First-principles data

Crystal  Space group  System  Theory  Remark  Result
TiAl₃  I4/mmm  Ar bound to the Al vacancy, most stable Al vacancy site, Ar with 4 Ti and 8 Al neighbors  r²SCAN+rVV10 on rescaled r²SCAN geometries  not checked against measurements; the lowest interstitial has a host atom off its site, which may take a high barrier to reach; in the undisturbed crystal it would dissolve less, bind to vacancies much more strongly and perhaps move faster  ZPE-uncorrected E_bind(Ar_i–vacancy) with attraction taken as positive 4.76 eV; zero-point-corrected vacancy binding energy E_bind of interstitial Ar (ZPE from r2SCAN, positive when binding is favorable) 4.76 eV
3C-SiC  F-43m  Co on C's site, charge +1, Co relaxed off the site, like an interstitial beside a vacancy  PBEsol (partly with r²SCAN force constants) + T-matrix  not checked against measurements; the defect's scattering is probably a little low; a charged defect's resonance can depend on the cell's size; from a small supercell, whose images affect the defect strongly; rough, as a distortion around the defect is nearly unstable  lowest frequency of resonant phonon scattering, identified from phase shifts, sharp or broad 2.1 THz
fragmentation of surface-bound SiH₃CH₃ into CH₃ and SiH₃ adsorbates on Si-terminated TaSi₂(101̄2) after preadsorption of 15.7 × 10¹⁴ F atoms/cm²  -  simulation cell of 1.53 nm² in the surface plane  optB88-vdW//rev-vdW-DF2  the same calculation in rev-vdW-DF2 missed its lab check on clean surfaces' barriers; the layer has a lower arrangement that the search missed; the barrier may be too high, as the path starts above the reactants' lowest state; the surface itself rearranges; counts from the reactant's rearranged layer; the top may be too high, as its layer is in a higher form than the reactant's; the search may have missed a lower arrangement of the layer; may include a further rebuilding of the surface; the clean surface's value is doubtful  transition-state energy relative to that on the clean surface, both referenced to the gas phase 0.74 eV
[Hg(C₃H₂O₄)₂(H₂O)₂]²⁻(aq)  -  trigonal bipyramidal, singlet, ligand bound by 3 carboxyl O; ligand, in any protonation state: malonate  B3LYP-D4/C-PCM with 12 explicit outer waters  -  mean mercury–carboxyl oxygen bond length 2.272 Å; average Hg–OH₂ bond length 2.531 Å; no. of H-bonds donated to outer H₂O 3; number of hydrogen bonds donated to the solute by outer-shell water molecules 10
wurtzite GaN  P63mc  interstitial F next to interstitial H, net spin 1 μB at charge +1 and 0 μB at charge 0, in a metastable form at charge 0  r²SCAN  the same atoms are lower as another defect; one charge would lose its carrier to a band  ΔQ (+1/0) 5.20 amu^½ Å; largest single-atom relaxation between charge states +1 and 0 0.56 Å
AlN  -  (B_Al + Zr_Al) complex, charge -1, spin 1, about Cs symmetry, nucleus: N with 1 B at 1.45 Å, 2 Al at 1.91 Å and 1 Zr at 2.13 Å, 2.13 Å from the atom with the most spin  r²SCAN on HSE06 geometries  sensitive to the k-mesh; in a test radical the isotropic part was over 25% off the all-electron value  ¹⁴N Fermi contact hyperfine constant 12.4 MHz; nitrogen-14 anisotropic hyperfine parameter (A∥ − a)/2 1.20 MHz
TaC  Fm3̄m  Br bound to the C vacancy, Br adjacent to 6 Ta and 12 C, including the cost of creating the vacancy, HBr as Br source with H₂ as by-product, elemental reservoir for the removed C  RPBE on rescaled r²SCAN geometries  not checked against measurements  dissolution energy neglecting zero-point vibrations 6.26 eV; ZPE-corrected solution energy (ZPE from r2SCAN) 6.28 eV
monoclinic HfO₂  -  (N_O + V_O) complex, at O sites with 4 Hf neighbors (average 2.20 Å) and 3 Hf neighbors (average 2.08 Å), spin moment 0 μB in the +1 charge state and 1 μB in the 0 charge state  DD-r²SCAN  the host also self-traps holes; such values missed their lab check  full width at half maximum of the emission band at 0 K for hole capture at charge 0 0.51 eV
rhombohedral LaAlO3  R-3c  Cu on Al's site, net spin 1 μB at charge -1 and 0 μB at charge -2  DD-r²SCAN  such values missed their lab check  vertical absorption energy for exciting an electron from the defect at charge -2 to the conduction band 2.46 eV; E_em for hole capture at q = -2 (vertical, if radiative) 3.78 eV; vertical hole photoionization energy of the defect in charge state -1 6.20 eV
α-quartz SiO2(10-10) with 7.6 vicinal silanols per nm²  -  etch step (*O)SiF3 + HF(g) → *OH + SiF4(g) (HF breaking the last Si-O back bond, with a neighbouring group of the surface as the proton's relay; once the site has reacted with 2 HF), 1.31 nm² cell  rev-vdW-DF2//r²SCAN+rVV10  r2SCAN+rVV10 missed its lab check on barriers; a higher saddle may lie on the way; other bonds change too; the saddle covers only a later part of the step  activation barrier relative to the adsorbed reactants 0.68 eV; transition state energy E_TS referenced to the free reactants 0.11 eV
Si(110) covered with hydrogen except at the reacting site  -  band of the antisymmetric C-H stretch of CH3 bonded to Ga (4 modes per cell) at the reacting site after the step Ga(CH3)3(g) → Ga(CH3)2* + CH3* (at two bonded surface atoms (bare Si and bare Si)), lateral cell size 1.3 nm²  GGA-PBEsol  not checked against measurements; the product may have lower forms  IR intensity per cell from the dynamic dipole normal to the surface 6.3 km/mol
SiO₂ on (112̄0)-oriented SiC (4H polytype)  -  C atom (bonded to 1 C at 1.57 Å and 3 Si at 1.91 to 1.96 Å; 1.7 Å from the defect's centre; 5.2 Å into the 4H-SiC from the interface) at a Si vacancy (charge +1; spin moment 1 μB; 5.3 Å into the 4H-SiC from the interface) in a stack  PBEsol ΔSCF on HSE06 geometries  atoms' shifts narrowly missed their lab check; one small model of the interface; atoms move off their sites  initial-state contribution to the C 1s core-level shift relative to the same atom without the defect 1.13 eV; final-state contribution to the C 1s core-level shift relative to the same atom without the defect -0.09 eV
fluorinated α-Al2O3(0001), with 10.2 F per nm²  -  ligand transfer F* + SiBr4 → Br* + SiFBr3, which hands Br to a top Al atom (originally bonded to 2 O and 2 F), 1.37 nm² cell  transition-state theory on ωB97M-V//r²SCAN+rVV10  r2SCAN+rVV10 missed its lab check on barriers; the starting site has a lower form  log10 of the rate of passing over the activation barrier in s⁻¹ per available site, gas reactant at 1 Torr, 150 °C -2.3; log10 of the rate of passing over the activation barrier in s⁻¹ per available site, gas reactant at 1 Torr, 250 °C -1.9; log10 of the rate of passing over the activation barrier in s⁻¹ per available site, gas reactant at 1 Torr, 350 °C -1.5; log10 of the unimolecular rate constant in s⁻¹ at 150 °C, adsorbed state to transition state 5.4; log10 of the unimolecular rate constant in s⁻¹ at 250 °C, adsorbed state to transition state 6.7; log10 of the unimolecular rate constant in s⁻¹ at 350 °C, adsorbed state to transition state 7.5
Ga-substituted wurtzite Zn₀.₆₇Mg₀.₃₃O (cation-site fraction 4.17%) with compensating cation vacancies (cation-site fraction 2.08%)  -  fully relaxed Zn₂₉Mg₁₆Ga₂O₄₈ supercell, one special quasi-random structure  r²SCAN+rVV10  not checked against measurements  a-axis lattice parameter 3.241 Å; c-axis lattice parameter 5.146 Å
amorphous phase of In-Ga-Zn-O with 2:1:3 cation stoichiometry  -  Zn atom (bonded to 4 O at 1.90 to 2.00 Å), melt-quench model no. 6, without defects  LAK on r²SCAN geometries  such values missed their lab check; a learned potential made the glass  zinc-67 quadrupolar coupling C_Q -19.5 MHz
(CH₃)₃CNH₂(ads) on Ir(111) with an initial acetylacetonate coverage of 3.1 per nm²  -  1.61 nm² cell, acac: acetylacetonate  r²SCAN+rVV10//rev-vdW-DF2  the same calculation in rev-vdW-DF2 missed its lab check on clean surfaces; the layer rearranges into a higher form than its reference, and a lower one may exist; the layer has a lower arrangement that the search missed; the search may have missed a lower arrangement of the layer  adsorption energy E_ads (negative = bound) -0.71 eV
As dangling-bond centre with one As, one Ga and one In neighbour near the interface of Al₂O₃ and As-terminated In₀.₅Ga₀.₅As(001)  -  1.4 Å into the In0.5Ga0.5As from interface 2, the lower As-terminated (001) face of In0.5Ga0.5As against Al2O3, total charge 0, reaction: among the atoms of As• + H2S, a step that forms As-S  r²SCAN  one path at one site in one model; a more direct path may be much lower; a doubtful saddle; no saddle lies above both ends; not checked against measurements  transition-state energy relative to the isolated neutral dangling bond and gas-phase H₂S -0.18 eV
bare Co(0001)  -  O atom (bonded to S, and to Co of the surface) of intact adsorbed MeSO3H, coverage 1.19 per nm²  PBEsol ΔSCF on r²SCAN+rVV10 geometries  not checked against measurements; at best metastable, as a reacted form is lower  core-level O 1s binding-energy shift (relative to O bonded to S in gaseous MeSO3H, 1.43 Å from its heavy neighbour, after adding the adsorbate-free surface's work function) -1.29 eV
the reaction CCCC* → CCC* + C* on Al/Ru-terminated RuAl(110)  -  -  rev-vdW-DF2  -  transition-state C–C bond length for the bond being broken 1.96 Å; magnitude of the TS imaginary frequency with the slab atoms held fixed 458 cm^-1; net QTAIM charge on the adsorbate in the transition state -2.03 e; zero-point vibrational energy correction to the forward reaction barrier -0.07 eV
amorphous phase of In-Ga-Zn-O with 5:1:3 cation stoichiometry  -  Ga atom (bonded to 4 O; 2.65 Å from the defect) at an O vacancy holding one H (charge +1; as H on metal; the missing O was bonded to 2 In and 2 Zn; nearest metals Zn at 1.9 Å, Zn at 2.0 Å, In at 2.2 Å, In at 2.4 Å and Ga at 3.3 Å)  r²SCAN  such values missed their lab check; a learned potential made the glass  ⁷¹Ga quadrupole coupling constant (C_Q) 8.5 MHz; asymmetry η_Q of the quadrupole coupling tensor 0.71
surface decomposition of MoOBr₄* to MoOBr₃* + Br* on the Si termination of Mo₅Si₃(110)  -  -  RPBE//rev-vdW-DF2  -  activation barrier relative to the adsorbed reactant 0.06 eV; apparent activation barrier, referenced to the gas-phase reactant -1.77 eV
bixbyite In2O3  Ia-3  Mg on In's site next to N on O's site, charge +2, spin 1, on the In site with 6 O at a mean 2.19 Å, about C1 symmetry, nucleus: Mg with 5 O at 1.99 to 2.16 Å and 1 N at 2.33 Å, part of the defect, 2.33 Å from the atom with the most spin  r²SCAN on HSE06 geometries  the isotropic part lacks core polarization  A_iso(²⁵Mg) 1.61 MHz; axial component b of the ²⁵Mg hyperfine tensor (A_∥ = A_iso + 2b) -0.14 MHz
amorphous In-Ga-Zn oxide (In:Ga:Zn = 1:1:4)  -  metal with a share of the trapped electrons at an O vacancy holding one H (charge -1; with two electrons trapped on metals)  HSE06 on r²SCAN geometries  such values missed their lab check, which had only other elements; a learned potential made the glass; most sites may ionize in a larger cell; some sites include a lasting rearrangement of the glass; most sites are probably less stable than at charge +1  mean absolute nuclear quadrupole coupling constant C_Q of indium-115 across 15 sites where that atom is indium 269 MHz; unsigned quadrupolar coupling C_Q of the ¹¹⁵In nucleus, lowest value among 15 sites where the species is In 138 MHz; largest absolute ¹¹⁵In quadrupole coupling constant C_Q among 15 sites where the atom is In 479 MHz; site-to-site variation in the absolute ¹¹⁵In quadrupole coupling constant C_Q (1σ, 15 indium sites) 93 MHz; average magnitude of C_Q = e²qQ/h for ¹¹⁵In over the 5 sites with In–O coordination number 3 272 MHz; average magnitude of C_Q = e²qQ/h for ¹¹⁵In over the 7 sites with In–O coordination number 4 236 MHz
the gas-phase dissociative ionization e⁻ + Co(CO)(NO)(PMe3) → Co(NO)(PMe3) + CO⁺ + 2 e⁻  -  -  r²SCAN-D4//ωB97X-D3(BJ)  not checked against measurements  thermodynamic threshold (T = 0 K) 16.05 eV
bare rutile GeO₂(110)  -  ordered monolayer of the phosphonic acid C6H7O3P (R-PO(OH)2 → RPO3H* + H*, R = phenyl, H* on a surface anion)  BEEF-vdW on rev-vdW-DF2 geometries  this kind of calculation missed its lab check; sensitive to the slab's thickness; at one density or more, not every molecule is bonded to the surface; at one density or more, protons moved, so the layer isn't quite the equation's product; at one density or more, a proton has passed between the heads, so the equation gives their average form  energetically most favorable coverage on a per-molecule basis (out of 2.8, 3.74 and 4.2) 2.80 molecules/nm²
SiH₂Cl* on Ni/Si-terminated NiSi(111) bearing 1.3 pre-adsorbed N,N′-diisopropylacetamidinate (iPr-amd) ligands per nm²  -  1.54 nm² cell, iPr-amd: N,N'-diisopropylacetamidinate  optB88-vdW//rev-vdW-DF2  the same calculation in rev-vdW-DF2 missed its lab check on clean surfaces  formation energy relative to SiH₄(g), HCl(g) and H₂(g) -1.78 eV
intermediate of the gas-phase ligand exchange Cu(dmap)2 + AlH(CH3)2 → CuH(dmap) + Al(dmap)(CH3)2  -  doublet, with both the old and the new bonds; dmap: 1-dimethylamino-2-propoxide  PW6B95-D3(BJ)//ωB97X-D3(BJ)  not checked against measurements  H_rel (298 K, separated reactants as zero) -177.8 kJ/mol
amorphous InGaZnO4 with 6.9 OH per nm²  -  band of the O-H stretch of OH bonded to Ga (one mode per cell) at the reacting site before the step O-GaMe2* + H2O → O-GaMe(OH)* + CH4 (earlier: GaMe3 binds at O-H and loses Me as CH4), 1.2 nm² cell  GGA-PBEsol  not checked against measurements; one small patch, and a learned potential made the glass; noisy force constants  IR intensity per cell from the dynamic dipole normal to the surface 9.3 km/mol
(CH3)3SiCl* on an otherwise adsorbate-free Ru(101̄0) facet  -  1.09 intact molecules per nm²  rev-vdW-DF2  the same calculation in r2SCAN+rVV10 missed its lab check; at best metastable, as a reacted form is lower in r2SCAN+rVV10  adsorption energy (negative if bound) -0.92 eV
amorphous Ga-Zn mixed oxide with a molar Ga-to-Zn ratio of 1:1  -  Ga atom (bonded to 4 O; to 5 O without the defect; 3.58 Å from the defect) at an O vacancy holding one H (charge +1; as H on metal; the missing O was bonded to 1 Ga and 3 Zn; nearest metals Zn at 1.7 Å, Zn at 2.0 Å, Ga at 2.1 Å, Zn at 2.9 Å and Ga at 3.4 Å)  r²SCAN  such values missed their lab check; a learned potential made the glass  ⁷¹Ga quadrupole coupling constant (C_Q) -21.5 MHz; asymmetry η_Q of the quadrupole coupling tensor 0.86
H-terminated Si₀.₅Ge₀.₅(100)-(2×1) (one H per dimer atom)  -  C atom (in C7H7O; bonded to H and 2 C; one of 5 alike) of reacted benzaldehyde (turned into C7H7O (with H from the slab, on Si)), at a coverage of 0.82/nm²  PBEsol ΔSCF on r²SCAN+rVV10 geometries  not checked against measurements; one random arrangement of the alloy; other products may be lower  core-level C 1s binding-energy shift (relative to C bonded to H and 2 C in gaseous benzaldehyde, a mean over 5 such atoms) -1.56 eV
Ba- and Mo-codoped o-HfO₂ (Pca2₁), Ba at 3.12% and Mo at 3.12% of the cation sublattice  -  zero stress, single Hf₃₀BaMoO₆₄ SQS cell, homogeneous polarization switching with polar and spacer layers interchanged  r²SCAN+rVV10  not checked against measurements  ferroelectric switching barrier 60.9 meV per formula unit; energy of the switched state referenced to the as-built state, dopants staying on the same sites 1.7 meV per formula unit; P_s = ΔP/2 along the c axis 52.9 μC cm⁻²